Within r2SCAN+rVV10, Tl$_2$Cu$_2$TiTe$_4$ (C222) is found to have an electric field gradient V$_{zz}$ at Te of 12.9 ×10²¹ V/m² and an EFG asymmetry parameter η at the Te site of 0.87.